Crystal  System  Theory  Remark  ΔE$_{rxn}$ (separated reactants → adsorbed products) [eV]
bare Mo(110)  reaction MoO2Cl2 → MoOCl2* + O* at a full inhibitor layer of methanesulfonic acid (bound by MeSO3H → CH3SO3* + ½ H2; 5.9 per nm²), 1.54 nm² cell  optB88-vdW//r2SCAN+rVV10  not checked against measurements; includes a rearrangement of the surface; the inhibitors move aside, over an unknown barrier  -0.40
clean ruthenium (0001) surface  reaction Hf(NMe2)4 → C8H23HfN4* + H* (by C-H scission; Hf(NMe2)4 = tetrakis(dimethylamido)hafnium) at a full inhibitor layer of chlorotrimethylsilane (bound by SiMe3Cl → SiC3H8Cl* + ½ H2; 1.9 per nm²), in-plane cell area 1.57 nm²  rev-vdW-DF2//r2SCAN+rVV10  not checked against measurements; other bonds change too; the inhibitors move aside, over an unknown barrier  -2.00
amorphous SiO$_2$ with 4.1 OH/nm²  reaction [C7H17NO2Si]H* + Ru(EtCp)2 → [C7H17NO2Si]Ru(EtCp)* + EtCpH (Ru(EtCp)2 = bis(ethylcyclopentadienyl)ruthenium) at a full inhibitor layer of (3-aminopropyl)triethoxysilane (bound by APTES + H* → SiC7H18NO2* + C2H6O; 1.4 per nm²), in-plane cell area 1.45 nm²  optB88-vdW//r2SCAN+rVV10  not checked against measurements; one patch of a glass that a learned potential made; the slab has a lower form  0.94